InSc2N3 in P21/m, monoclinic / HSE / theoretical electronic band gap: 2.33 eV